Simulation summary

[MACE-MPA-0 (machine-learned potential)] TiNbSi4 in #12, (001) in-plane biaxial strain of +3%: energy difference ΔE with respect to the unstrained lattice = 19.50 meV atom⁻¹, avg. in-plane stress (+ = tension) = 6.956 GPa
[MACE-MPA-0+D3(BJ) (machine-learned potential)] SiSe2 in P-3m1, +2.25% biaxial strain in the (0001) plane, other dimensions held: energy difference ΔE with respect to the unstrained lattice = 12.45 meV atom⁻¹, avg. in-plane stress (+ = tension) = 4.053 GPa
[Tersoff (force field)] Ge3Si in #12, +1.5% axial strain in the [100] direction: energy difference ΔE with respect to the unstrained lattice = 2.395 meV atom⁻¹, σ (uniaxial, tension positive) = 2.320 GPa
[MACE-MPA-0 (machine-learned potential)] Mn2NiPdAl4 in #47, (001) in-plane biaxial strain of +1.5%: energy difference ΔE with respect to the unstrained lattice = 3.117 meV atom⁻¹, avg. in-plane stress (+ = tension) = 2.516 GPa
[PET-OMat-S (machine-learned potential)] FeTi2Si2 in #71, shear strain of +1.5% between the [001] and [010] directions: energy difference ΔE with respect to the unstrained lattice = 1.187 meV atom⁻¹, shear stress = 1.786 GPa
[r²SCAN] D024 TiPt3 in P63/mmc, +2% biaxial strain in the (0001) plane, other dimensions held: energy difference ΔE with respect to the unstrained lattice = 20.49 meV atom⁻¹, avg. in-plane stress (+ = tension) = 10.60 GPa
[SevenNet-l3i5 (machine-learned potential)] BaSrRhH5 in #44, +1.2% axial strain in the [100] direction: energy difference ΔE with respect to the unstrained lattice = 0.286 meV atom⁻¹, σ (uniaxial, tension positive) = 0.505 GPa
[PBEsol] CsSn2Br5 in #140, +3% [110] uniaxial strain, lateral dimensions fixed: energy difference ΔE with respect to the unstrained lattice = 2.918 meV atom⁻¹, σ (uniaxial, tension positive) = 0.946 GPa
[PET-OMAD-S (machine-learned potential)] MnAl6 in #63, -1.5% axial strain in the [001] direction: energy difference ΔE with respect to the unstrained lattice = 1.387 meV atom⁻¹, σ (uniaxial, tension positive) = -2.081 GPa
[LDA] In3PAsSb in #6, (001) in-plane biaxial strain of +2%: energy difference ΔE with respect to the unstrained lattice = 8.127 meV atom⁻¹, avg. in-plane stress (+ = tension) = 2.183 GPa
[MACE-MPA-0 (machine-learned potential)] Ca4ZnO5 in #79, (001) in-plane biaxial strain of +1%: energy difference ΔE with respect to the unstrained lattice = 1.810 meV atom⁻¹, avg. in-plane stress (+ = tension) = 2.109 GPa
[GFN1-xTB (tight binding)] Sn3Si2 in #160, +1.6% [11-20] uniaxial strain, lateral dimensions fixed: energy difference ΔE with respect to the unstrained lattice = 2.162 meV atom⁻¹, σ (uniaxial, tension positive) = 1.487 GPa
[PET-OMAD-S+D3(BJ) (machine-learned potential)] InBr in #63, (010) in-plane biaxial strain of -3%: energy difference ΔE with respect to the unstrained lattice = 8.159 meV atom⁻¹, avg. in-plane stress (+ = tension) = -1.557 GPa
[PBEsol] Ba4Zr3S10 in I4/mmm, -3% uniaxial strain along [110]: energy difference ΔE with respect to the unstrained lattice = 6.215 meV atom⁻¹, σ (uniaxial, tension positive) = -2.611 GPa
[PBEsol] Rb2SiSb2 in #72, +1% biaxial (010) strain at constant perpendicular cell length: energy difference ΔE with respect to the unstrained lattice = 1.094 meV atom⁻¹, avg. in-plane stress (+ = tension) = 0.448 GPa
[vdW-DF2] Sr2Sc2O5 in #123, -2% axial strain in the [100] direction: energy difference ΔE with respect to the unstrained lattice = 0.115 meV atom⁻¹, σ (uniaxial, tension positive) = -0.079 GPa
[PET-OMat-S (machine-learned potential)] In2B2Al3As7 in #160, (0001) in-plane biaxial strain of -3%: energy difference ΔE with respect to the unstrained lattice = 16.04 meV atom⁻¹, avg. in-plane stress (+ = tension) = -3.935 GPa
[LDA] Cs2U2O7 in #12, +2.25% biaxial (001) strain at constant perpendicular cell length: energy difference ΔE with respect to the unstrained lattice = 13.50 meV atom⁻¹, avg. in-plane stress (+ = tension) = 4.854 GPa
[PET-OMat-S (machine-learned potential)] beta-Si3N4 in #176, -2.4% [0001] uniaxial strain, lateral dimensions fixed: energy difference ΔE with respect to the unstrained lattice = 10.10 meV atom⁻¹, σ (uniaxial, tension positive) = -13.05 GPa
[PET-OMat-S (machine-learned potential)] Zr3Ru2Pt in P4/mmm, +3% biaxial strain in the (001) plane, other dimensions held: energy difference ΔE with respect to the unstrained lattice = 35.74 meV atom⁻¹, avg. in-plane stress (+ = tension) = 9.958 GPa
[SevenNet-l3i5 (machine-learned potential)] GeSi7 in R-3m, +2.4% biaxial strain in the (0001) plane: energy difference ΔE with respect to the unstrained lattice = 9.223 meV atom⁻¹, avg. in-plane stress (+ = tension) = 2.528 GPa
[r2SCAN+rVV10] Pb2SnS3 in #38, -1% axial strain in the [001] direction: energy difference ΔE with respect to the unstrained lattice = 0.501 meV atom⁻¹, σ (uniaxial, tension positive) = -0.590 GPa
[PET-OMAD-S+D3(BJ) (machine-learned potential)] WMo2S2Te4 in P3m1, +2% uniaxial strain along [11-20]: energy difference ΔE with respect to the unstrained lattice = 4.052 meV atom⁻¹, σ (uniaxial, tension positive) = 3.025 GPa
[PBEsol] AgC5N6H3 in #14, +1.2% axial strain in the [001] direction (remark: doubtful: the cell isn't fully relaxed): energy difference ΔE with respect to the unstrained lattice = 0.233 meV atom⁻¹, σ (uniaxial, tension positive) = 0.574 GPa
[MACE-MPA-0 (machine-learned potential)] TiMo5Ir2 in #115, +3% axial strain in the [100] direction: energy difference ΔE with respect to the unstrained lattice = 11.13 meV atom⁻¹, σ (uniaxial, tension positive) = 7.888 GPa
[PBEsol] Ba2HfGeO6 in #123, -2% axial strain in the [100] direction: energy difference ΔE with respect to the unstrained lattice = 4.708 meV atom⁻¹, σ (uniaxial, tension positive) = -5.880 GPa
[PET-MAD-S 1.6 (machine-learned potential)] TaNb3B4 in Pm-3m, +0.8% uniaxial strain along [110]: energy difference ΔE with respect to the unstrained lattice = 0.750 meV atom⁻¹, σ (uniaxial, tension positive) = 2.405 GPa
[PBEsol] Ba2La2O5 in #14, (001) in-plane biaxial strain of +1.5%: energy difference ΔE with respect to the unstrained lattice = 2.927 meV atom⁻¹, avg. in-plane stress (+ = tension) = 1.864 GPa
[vdW-DF2] Ti3Sn in #221, (001) in-plane biaxial strain of -0.8%: energy difference ΔE with respect to the unstrained lattice = 0.562 meV atom⁻¹, avg. in-plane stress (+ = tension) = -0.455 GPa
[PET-MAD-S 1.6 (machine-learned potential)] Ca3Ag2Ga in #123, +2% biaxial (100) strain at constant perpendicular cell length: energy difference ΔE with respect to the unstrained lattice = 5.653 meV atom⁻¹, avg. in-plane stress (+ = tension) = 1.798 GPa
[r²SCAN] α-cristobalite GeO2 in #92, +1% axial strain in the [100] direction: energy difference ΔE with respect to the unstrained lattice = 0.032 meV atom⁻¹, σ (uniaxial, tension positive) = 0.420 GPa
[Stillinger-Weber (force field)] wurtzite CdS, (10-10) in-plane biaxial strain of -1%: energy difference ΔE with respect to the unstrained lattice = 2.106 meV atom⁻¹, avg. in-plane stress (+ = tension) = -1.370 GPa